{"formula": "Cs₂Pd₃TlS₂", "sg": "P3̄m1, no. 164", "xc": "r²SCAN", "magnetic moment [μB/atom]": 0.00}